{"formula": "GeSe2 (amorphous)", "case": "one H2 molecule, at one cell's bottleneck, in a ring of 10 Ge and 10 Se atoms, centred 2.5 Å from the nearest atom of the undisturbed glass, closest contact H to Se 2.54 Å", "xc": "rev-vdW-DF2 on r2SCAN+rVV10 geometries", "remark": "not checked against measurements; a learned potential made the glass", "permeation barrier (highest point on the lowest-barrier path through the glass, relative to the free gas) [eV]": 0.14, "energy barrier for diffusion along the easiest path through the glass (highest point minus lowest-energy site) [eV]": 0.27}
{"formula": "As2Se3 (amorphous)", "case": "one CH4 molecule, at the bottleneck of one simulation cell, centered 2.14 Å from the nearest atom of the unperturbed glass, shortest guest–host contact H···As 2.55 Å", "xc": "r2SCAN+rVV10", "remark": "not checked against measurements; a learned potential made the glass; one of the path's saddles is unconfirmed, so the barrier may be too low; a lower path may be missing", "permeation barrier (highest point on the lowest-barrier path through the glass, relative to the free gas) [eV]": 0.87, "energy barrier for diffusion along the easiest path through the glass (highest point minus lowest-energy site) [eV]": 1.13, "zero-point vibrational energy correction to the permeation barrier height [eV]": 0.08}
{"formula": "GeO2 (amorphous)", "case": "one He atom", "xc": "r2SCAN+rVV10", "remark": "not checked against measurements; a learned potential made the glass", "median permeation activation energy EP (5 cells, maximum along the most favorable pathway through the glass, measured from the free gas) [eV]": 0.17, "permeation activation energy EP including zero-point energy (highest point of the easiest path across the glass, gas-phase reference, 5-cell median) [eV]": 0.21, "median diffusion barrier over 5 cells (highest point on the lowest-barrier path through the glass, relative to the lowest-energy site) [eV]": 0.21, "ZPE-corrected Ea for diffusion (energy maximum on the lowest-barrier route through the amorphous solid, relative to the deepest site, median of 5 cells) [eV]": 0.23}
{"formula": "Ta2O5 (amorphous)", "case": "one triplet O2 molecule, at one cell's bottleneck, in a ring of 6 Ta and 6 O atoms, centred 1.8 Å from the nearest atom of the undisturbed glass, closest contact O to O 2.25 Å", "xc": "PBE0-D3(BJ) on r2SCAN+rVV10 geometries", "remark": "not checked against measurements; a learned potential made the glass; bonds of the glass change; the search can miss sites where the gas takes an electron or reacts; the barrier is only a lower bound for its path; one of the path's saddles is unconfirmed, so the barrier may be too low; a lower path may be missing", "permeation barrier (highest point on the lowest-barrier path through the glass, relative to the free gas) [eV]": 3.58, "energy barrier for diffusion along the easiest path through the glass (highest point minus lowest-energy site) [eV]": 3.02}
{"formula": "MgAl2O4 (amorphous)", "case": "one Ne atom, at one cell's bottleneck, in a ring of 5 Al, 1 Mg and 6 O atoms, centred 1.8 Å from the nearest atom of the undisturbed glass, closest contact Ne to Mg 2.08 Å", "xc": "r2SCAN+rVV10", "remark": "not checked against measurements; a learned potential made the glass", "permeation barrier (highest point on the lowest-barrier path through the glass, relative to the free gas) [eV]": 2.07, "energy barrier for diffusion along the easiest path through the glass (highest point minus lowest-energy site) [eV]": 2.11, "zero-point vibrational energy correction to the permeation barrier height [eV]": 0.05}
{"formula": "Sc2O3 (amorphous)", "case": "one N2 molecule, at one cell's bottleneck, in a ring of 5 Sc and 5 O atoms, centred 1.62 Å from the nearest atom of the undisturbed glass, closest contact N to O 2.15 Å", "xc": "r2SCAN on r2SCAN+rVV10 geometries", "remark": "not checked against measurements; a learned potential made the glass; bonds of the glass change; for the intact gas, which may also react with the glass; the gas is partly an ion, which semilocal DFT favours; a lower path may be missing", "permeation barrier (highest point on the lowest-barrier path through the glass, relative to the free gas) [eV]": 4.45, "energy barrier for diffusion along the easiest path through the glass (highest point minus lowest-energy site) [eV]": 3.02}
{"formula": "TiSi2O6 (amorphous)", "case": "one Ne atom", "xc": "r2SCAN+rVV10", "remark": "not checked against measurements; a learned potential made the glass", "median permeation activation energy EP (5 cells, maximum along the most favorable pathway through the glass, measured from the free gas) [eV]": 0.36, "permeation activation energy EP including zero-point energy (highest point of the easiest path across the glass, gas-phase reference, 5-cell median) [eV]": 0.39}
{"formula": "a-SiCN:H with 21 at.% H (modeled as Si46N32C26H28)", "case": "one H2O molecule, at one cell's bottleneck, in a ring of 10 Si, 6 C and 4 N atoms, centred 1.71 Å from the nearest atom of the undisturbed glass, closest contact H to H 1.60 Å", "xc": "rev-vdW-DF2 on r2SCAN+rVV10 geometries", "remark": "not checked against measurements; the glass is a bond-switching model; for the intact gas, which may also react with the glass", "permeation barrier (highest point on the lowest-barrier path through the glass, relative to the free gas) [eV]": 0.08, "energy barrier for diffusion along the easiest path through the glass (highest point minus lowest-energy site) [eV]": 1.09}
{"formula": "amorphous SiO_x (x = 1.75) in a supercell of composition Si40O70", "case": "one triplet O2 molecule, at one cell's bottleneck, in a ring of 8 Si and 8 O atoms, centred 2.3 Å from the nearest atom of the undisturbed glass, closest contact O to O 2.65 Å", "xc": "PBE0-D3(BJ) on r2SCAN+rVV10 geometries", "remark": "not checked against measurements; the glass is a bond-switching model; the search can miss sites where the gas takes an electron or reacts", "permeation barrier (highest point on the lowest-barrier path through the glass, relative to the free gas) [eV]": 0.22, "energy barrier for diffusion along the easiest path through the glass (highest point minus lowest-energy site) [eV]": 0.47}
{"formula": "ZrSiO4 (amorphous)", "case": "one Ne atom", "xc": "r2SCAN on r2SCAN+rVV10 geometries", "remark": "not checked against measurements; a learned potential made the glass", "median permeation activation energy EP (5 cells, maximum along the most favorable pathway through the glass, measured from the free gas) [eV]": 1.31, "median diffusion barrier over 5 cells (highest point on the lowest-barrier path through the glass, relative to the lowest-energy site) [eV]": 1.27}
{"formula": "Si2N2O (amorphous)", "case": "one H2O molecule, at one cell's bottleneck, in a ring of 6 Si, 4 N and 2 O atoms, centred 1.89 Å from the nearest atom of the undisturbed glass, closest contact H to O 1.29 Å", "xc": "r2SCAN on r2SCAN+rVV10 geometries", "remark": "not checked against measurements; a learned potential made the glass; for the intact gas, which may also react with the glass", "permeation barrier (highest point on the lowest-barrier path through the glass, relative to the free gas) [eV]": 3.03, "energy barrier for diffusion along the easiest path through the glass (highest point minus lowest-energy site) [eV]": 3.53}
{"formula": "GeS2 (amorphous)", "case": "one Ne atom, at one cell's bottleneck, in a ring of 9 Ge and 9 S atoms, centred 2.63 Å from the nearest atom of the undisturbed glass, closest contact Ne to S 2.94 Å", "xc": "r2SCAN+rVV10", "remark": "not checked against measurements; a learned potential made the glass", "permeation barrier (highest point on the lowest-barrier path through the glass, relative to the free gas) [eV]": 0.08, "energy barrier for diffusion along the easiest path through the glass (highest point minus lowest-energy site) [eV]": 0.21, "zero-point vibrational energy correction to the permeation barrier height [eV]": 0.02}
{"formula": "Y2Si2O7 (amorphous)", "case": "one N2 molecule, at one cell's bottleneck, in a ring of 3 Y, 2 Si and 5 O atoms, centred 1.74 Å from the nearest atom of the undisturbed glass, closest contact N to O 2.27 Å", "xc": "r2SCAN+rVV10", "remark": "not checked against measurements; a learned potential made the glass; bonds of the glass change; a lower path may be missing", "permeation barrier (highest point on the lowest-barrier path through the glass, relative to the free gas) [eV]": 2.68, "energy barrier for diffusion along the easiest path through the glass (highest point minus lowest-energy site) [eV]": 2.41, "zero-point vibrational energy correction to the permeation barrier height [eV]": 0.07}
{"formula": "Zr2Al2O7 (amorphous)", "case": "one Ne atom, at one cell's bottleneck, in a ring of 2 Al, 3 Zr and 5 O atoms, centred 1.5 Å from the nearest atom of the undisturbed glass, closest contact Ne to O 2.22 Å", "xc": "PBE0-D3(BJ) on r2SCAN+rVV10 geometries", "remark": "not checked against measurements; a learned potential made the glass; bonds of the glass change", "permeation barrier (highest point on the lowest-barrier path through the glass, relative to the free gas) [eV]": 3.34, "energy barrier for diffusion along the easiest path through the glass (highest point minus lowest-energy site) [eV]": 2.29}
{"formula": "amorphous silicon nitride with excess silicon and 13 at.% incorporated H (SiN:H, simulated as Si52N56H16)", "case": "one Ar atom, at one cell's bottleneck, in a ring of 6 Si and 4 N atoms, centred 1.04 Å from the nearest atom of the undisturbed glass, closest contact Ar to Si 2.35 Å", "xc": "PBE0-D3(BJ) on r2SCAN+rVV10 geometries", "remark": "not checked against measurements; the glass is a bond-switching model; bonds of the glass change", "permeation barrier (highest point on the lowest-barrier path through the glass, relative to the free gas) [eV]": 7.24, "energy barrier for diffusion along the easiest path through the glass (highest point minus lowest-energy site) [eV]": 7.43}
{"formula": "non-crystalline SiO2 of normal mass density from a bond-switching simulation", "case": "one Cl2 molecule, at one cell's bottleneck, in a ring of 7 Si and 7 O atoms, centred 2.54 Å from the nearest atom of the undisturbed glass, closest contact Cl to O 2.61 Å", "xc": "r2SCAN on r2SCAN+rVV10 geometries", "remark": "not checked against measurements; the glass is a bond-switching model", "permeation barrier (highest point on the lowest-barrier path through the glass, relative to the free gas) [eV]": 1.73, "energy barrier for diffusion along the easiest path through the glass (highest point minus lowest-energy site) [eV]": 1.97}
{"formula": "BSG dielectric containing four boron atoms per 15 silicon atoms (represented by Si30B8O72)", "case": "one He atom, at one cell's bottleneck, in a ring of 8 Si and 8 O atoms, centred 2.14 Å from the nearest atom of the undisturbed glass, closest contact He to O 2.36 Å", "xc": "PBE0-D3(BJ) on r2SCAN+rVV10 geometries", "remark": "not checked against measurements; the glass is a bond-switching model", "permeation barrier (highest point on the lowest-barrier path through the glass, relative to the free gas) [eV]": 0.19, "energy barrier for diffusion along the easiest path through the glass (highest point minus lowest-energy site) [eV]": 0.23}
{"formula": "fluorine-doped silicate glass (SiOF) with 7 at% F (Si36F8O68 supercell)", "case": "one NH3 molecule, at one cell's bottleneck, in a ring of 10 Si and 10 O atoms, centred 2.28 Å from the nearest atom of the undisturbed glass, closest contact H to O 2.07 Å", "xc": "rev-vdW-DF2 on r2SCAN+rVV10 geometries", "remark": "not checked against measurements; the glass is a bond-switching model", "permeation barrier (highest point on the lowest-barrier path through the glass, relative to the free gas) [eV]": 0.20, "energy barrier for diffusion along the easiest path through the glass (highest point minus lowest-energy site) [eV]": 0.83}
{"formula": "Nb2O5 (amorphous)", "case": "one N2 molecule, at one cell's bottleneck, in a ring of 7 Nb and 7 O atoms, centred 2 Å from the nearest atom of the undisturbed glass, closest contact N to O 2.38 Å", "xc": "r2SCAN+rVV10", "remark": "not checked against measurements; a learned potential made the glass; bonds of the glass change; a lower path may be missing", "permeation barrier (highest point on the lowest-barrier path through the glass, relative to the free gas) [eV]": 2.14, "zero-point vibrational energy correction to the permeation barrier height [eV]": 0.06}
{"formula": "Hf2Si2O5N2 (amorphous)", "case": "one Ar atom, at the bottleneck of one simulation cell, centered 1.04 Å from the nearest atom of the unperturbed glass, shortest guest–host contact Ar···O 2.51 Å", "xc": "PBE0-D3(BJ) on r2SCAN+rVV10 geometries", "remark": "not checked against measurements; a learned potential made the glass; bonds of the glass change; what the saddle joins is unconfirmed; the top is approximate, as no saddle converged", "permeation barrier (highest point on the lowest-barrier path through the glass, relative to the free gas) [eV]": 4.59, "energy barrier for diffusion along the easiest path through the glass (highest point minus lowest-energy site) [eV]": 4.89}
{"formula": "La2Si2O7 (amorphous)", "case": "one He atom", "xc": "rev-vdW-DF2 on r2SCAN+rVV10 geometries", "remark": "not checked against measurements; a learned potential made the glass", "median permeation activation energy EP (5 cells, maximum along the most favorable pathway through the glass, measured from the free gas) [eV]": 0.99, "median diffusion barrier over 5 cells (highest point on the lowest-barrier path through the glass, relative to the lowest-energy site) [eV]": 0.92}
{"formula": "CaMgSi2O6 (amorphous)", "case": "one Ar atom", "xc": "rev-vdW-DF2 on r2SCAN+rVV10 geometries", "remark": "not checked against measurements; a learned potential made the glass; in some cells a lower path may be missing, or the top is approximate, as no saddle converged", "median permeation activation energy EP (5 cells, maximum along the most favorable pathway through the glass, measured from the free gas) [eV]": 2.45, "median diffusion barrier over 5 cells (highest point on the lowest-barrier path through the glass, relative to the lowest-energy site) [eV]": 2.52}
{"formula": "amorphous GeSe", "case": "one H2 molecule, at one cell's bottleneck, centred 2.4 Å from the nearest atom of the undisturbed glass, closest contact H to Se 2.49 Å", "xc": "r2SCAN on r2SCAN+rVV10 geometries", "remark": "not checked against measurements; a learned potential made the glass; the top is approximate, as no saddle converged", "permeation barrier (highest point on the lowest-barrier path through the glass, relative to the free gas) [eV]": 0.39, "energy barrier for diffusion along the easiest path through the glass (highest point minus lowest-energy site) [eV]": 0.43}
{"formula": "Al3O3N (amorphous)", "case": "one N2 molecule", "xc": "PBE0-D3(BJ) on r2SCAN+rVV10 geometries", "remark": "not checked against measurements; a learned potential made the glass; for the intact gas, which may also react with the glass; in some cells the gas is partly an ion, which semilocal DFT favours, or one of the path's saddles is unconfirmed, so the barrier may be too low, or a lower path may be missing", "median permeation activation energy EP (5 cells, maximum along the most favorable pathway through the glass, measured from the free gas) [eV]": 5.03, "median diffusion barrier over 5 cells (highest point on the lowest-barrier path through the glass, relative to the lowest-energy site) [eV]": 3.11}